compound	system	theory	remark	result
MoBr4 adsorbed on Mo(110)	-	optB88-vdW//rev-vdW-DF2	the same calculation in rev-vdW-DF2 missed its lab check; some starts fell apart, so it may be short-lived	ΔE_ads (negative for stable adsorption) -6.23 eV; formation energy w.r.t. Mo(s) + HBr(g) + H2(g) -7.40 eV
NHNH on Ru(10-15)	-	optB88-vdW//rev-vdW-DF2	the same calculation in rev-vdW-DF2 missed its lab check	ΔE_ads (negative for stable adsorption) -3.07 eV; formation energy with NH3(g) and H2(g) as reference states 0.10 eV
amorphous Si2N2O substrate exposing 1.7 NH2, 3.4 OH and 3.4 NH sites per square nanometer	reaction O-H* + Ru(EtCp)2 → O-Ru(EtCp)* + EtCpH (Ru(EtCp)2 = bis(ethylcyclopentadienyl)ruthenium), 1.18 nm² supercell	HSE06-D3(BJ)//r2SCAN+rVV10	r2SCAN+rVV10 missed its lab check on barriers; its edge-sharing tetrahedra may be unusually reactive; one patch of a glass that a learned potential made; the slab has a lower form	activation barrier relative to the adsorbed state 2.35 eV; transition-state energy relative to the separated reactants 1.29 eV
bis(hexafluoroacetylacetonato)copper adsorbed on bare Cu(111)	coverage 0.67 per nm², intact	vdW-DF2	partly dissociated, with a bond stretched by over 18%	minimum Cu–Cu bond length, adsorbate to surface 2.53 Å
a-Si3N4 with 4.3 NH2/nm² and 4.3 NH/nm²	etch step (*N)2SiF2 + H2O(g) → (*N)SiF2(OH) + *NH (H2O breaking the Si-N back bond; once the site has reacted with 1 HF), reacting Si: initial d(Si-F) = 1.59, 1.60 Å, d(Si-N) = 1.72, 1.73 Å, 1.72 Å bond broken, 1.16 nm² supercell	transition-state theory on RPBE//r2SCAN+rVV10	r2SCAN+rVV10 missed its lab check on barriers; its edge-sharing tetrahedra may be unusually reactive; one patch of a glass that a learned potential made; one site of one small amorphous model; the surface is metastable, as it has a lower form	base-10 logarithm of the reaction rate in s⁻¹ per unoccupied site, starting from the gaseous reactant at 1 Torr and 25 °C -23.1; base-10 logarithm of the reaction rate in s⁻¹ per unoccupied site, starting from the gaseous reactant at 1 Torr and 250 °C -12.4; base-10 logarithm of the reaction rate in s⁻¹ per unoccupied site, starting from the gaseous reactant at 1 Torr and 600 °C -6.5; log10 of the rate constant in s⁻¹ for passage from the adsorbed state through the TS at 25 °C -15.0
clean Rh(111) surface	Cl atom (bonded to 3 Rh of the surface) of the adsorbed product of the step AlCl3 → AlCl2* + Cl*, surface coverage 1.01 nm⁻²	PBEsol ΔSCF on r2SCAN+rVV10 geometries	not checked against measurements; the product may have lower forms	chemical shift of the chlorine 2p3/2 binding energy relative to chlorine bonded to aluminum in AlCl3 vapour, corrected by adding the work function of the adsorbate-free surface -2.45 eV
gaseous ScCl3	-	PBE0-D3(BJ)	-	Sc-Cl bond distance, center to ligand 2.269 Å; partial charge on the central Sc from IAO population analysis 1.32 e; central-atom Sc charge from Bader charge analysis 2.01 e
gas-phase reaction HN(CH3)2 + SiH(OSiH3)3 → H2 + Si(OSiH3)3(N(CH3)2)	second reactant: a molecular model of a hydride; surface modeled: silica	PW6B95-D3(BJ)//ωB97X-D3(BJ)	not checked against measurements	enthalpic barrier at 298 K from infinitely separated reactants along the singlet reaction path 103.5 kJ/mol
H adsorbed on clean Ir(111), coverage 23.6 nm⁻²	0.76 nm² surface cell	rev-vdW-DF2//r2SCAN+rVV10	r2SCAN+rVV10 missed its lab check on level shifts	E_vac − E_F 4.82 eV; Δφ vs. the unmodified surface -0.95 eV
CH3NCH2(ads) → CH3NCH(ads) + H(ads) on CoAl(110) with mixed Al/Co termination	-	RPBE//rev-vdW-DF2	-	forward activation barrier from the adsorbed reactant 0.06 eV; TS energy vs. gas-phase reactant -0.88 eV
capacitor at V = 0 (film: wurtzite AlN (0001), both electrodes: TiN (111) with Ti termination)	thickness 8 cation planes, B1-TiN strained in plane to the ferroelectric, atomically sharp interfaces, monodomain	r2SCAN+rVV10	not checked against measurements	P_⊥ (E = 0, mid-film structure, vs. layered hexagonal) 136.2 μC/cm2; relative change in out-of-plane lattice spacing from bulk to film center at the same in-plane lattice 0.1 %; average out-of-plane polar off-centering of cations relative to anions in the bulk 0.59 Å
β-Ga2O3:Ta (C2/m) with [Ta] = 3.2×10²¹ cm⁻³ (8.33% of the Ga sites)	dopants: neutral and periodic, site neighbors: 6 O, lattice: undoped r2SCAN, SOC: off	TASK on r2SCAN geometries	the same calculation in HSE06 missed its lab check; dopant states pin the Fermi level, so the carrier count is an estimate	optical (conductivity) effective mass of electrons in the a direction (undoped host, RBA, same carrier density) 0.488 m_e; rigid-band optical effective mass of the undoped host along the b axis at the same electron density 0.459 m_e; m*_opt ⊥ ab (rigid-band model of the undoped host at the same electron density) 0.455 m_e